Mn_Al in ScAl (No. 221) was studied in RPBE on r2SCAN geometries, where its magnetic moment of Mn equals 2.68 μB.

Within r2SCAN, the complex of two manganese atoms replacing two copper atoms in Cu (No. 225) (supercell size 108 sites, actual separation 2.58 Å, lattice-site separation 2.53 Å, 4 shared neighboring host atoms, ↑↓ spin configuration) is found to have a magnetic moment of Mn of 3.88 μB.

Mn on Zr's site at the I2 stacking fault on (0001) in Zr (P63/mmc) was studied in r2SCAN, where its magnetic moment of Mn (on the site nearest the fault plane) equals 4.02 μB and its magnetic moment of Mn (far from the fault) equals 4.04 μB.

Within RPBE on r2SCAN geometries, Mn migration by the interstitial mechanism in Ti2AlN (P63/mmc) is found to have a magnetic moment of Mn (at the transition state) of 2.46 μB.